Calculated properties

The initial uptake of tetrakis(dimethylamido)hafnium after the inhibitor bis(dimethylamino)dimethylsilane (100 Pa; a full layer wherever it stays) on bare W(110) versus amorphous Al2O3 with 7.2 OH per nm² (precursor at 10 Pa) was studied in transition-state theory on r2SCAN+rVV10 (no better than guessing on published processes) (remark: this method missed its lab check on sticking probabilities; first steps on ideal surfaces, not a film's selectivity; one patch of a glass that a learned potential made; the slab has a lower form; this approach missed its lab check on selectivity; uptake on W(110) may be too high), where its base-10 logarithm of the uptake rate on W(110) relative to Al2O3 at 150 °C equals -11.0.